Simulation summary

zinc aluminate spinel (Fd-3m) ((110) plane strained biaxially by -3%, remaining dimensions unchanged) was studied in hybrid DFT (HSE06), where its computed electronic band gap equals 6.4 eV. WO₃ (tungsten trioxide) (P4/nmm) ([001]–[110] shear strain: +4.5%) was studied in PET-OMat-S (machine-learned potential) (remark: without LO-TO splitting), where its maximum zone-center phonon frequency (no LO-TO splitting) equals 982 1/cm. Within r²SCAN+SOC, Ti5MoSi2 (P-4m2) is found to have an enthalpy of formation of -0.5 eV atom⁻¹. Mn1 Ni7 (Fm-3m) (biaxial ε∥ = -0.75%, (001) plane) was studied in DFT-PBEsol (remark: without LO-TO splitting), where its maximum zone-center phonon frequency (no LO-TO splitting) equals 316 1/cm.